With r2SCAN, we obtain for a (110)-oriented surface of zinc-blende ruthenium monocarbide an E_surf of 2.47 J/m^2.